Calculated properties

| compound | symmetry | theory | remark | result |
|---|---|---|---|---|
| Pb<sub>2</sub>SSe<sub>2</sub>Sn<sub>2</sub>Te | Pm, monoclinic | mBEEF | doubtful: it includes the strain energy of another functional's geometry | alloy formation enthalpy from the P21/m parent compounds PbSnSSe and PbSnTeSe 7.142 meV/atom |
| HgCdTe2 | Cm | r2SCAN meta-GGA | - | Te-site bond length averaged over the 4 nearest neighbours 2.843 angstrom |
| CuPS4 | P-1 | DFT-LDA | - | average electron effective mass 0.54 m_e |
| BaPdSn<sub>3</sub> | Fmm2, orthorhombic | r2SCAN meta-GGA | - | DOS near E<sub>F</sub> (about ±0.4 eV) 0.381 states/eV per atom |
| AuBaCaP | F-43m, cubic | r2SCAN meta-GGA | without LO-TO splitting | highest phonon wavenumber at q = 0 (without LO–TO splitting) 153 1/cm |
| ordered GaSb<sub>0.2</sub>As<sub>0.8</sub> | I-4m2, tetragonal | r2SCAN meta-GGA | doubtful | lowest zone-center optical phonon frequency (negative if imaginary) 53.80 1/cm |
| LuNNiSi | P4/nmm, tetragonal | r2SCAN meta-GGA | - | incompressibility 170 GPa |
| ZrTa3Al2 | Fmm2 | PET-OMat-S (machine-learned potential) | - | lowest zone-center optical phonon frequency (negative if imaginary) 43.87 1/cm |